r2SCAN+rVV10 predicts that GaTeCl (Pnnm) (remark: without LO-TO splitting) has a highest Γ-point phonon frequency of 369 1/cm.
r2SCAN gives GdRu2B2 (Fddd) (remark: without LO-TO splitting) a highest Γ-point phonon frequency of 780 1/cm.
r2SCAN+rVV10 gives ordered Sr0.25Ca0.75Te (Cmmm) (remark: without LO-TO splitting) a highest Γ-point phonon frequency of 213 1/cm.
r2SCAN gives weberite-type Sm3TaO7 (C2221) (remark: without LO-TO splitting) a highest Γ-point phonon frequency of 861 1/cm.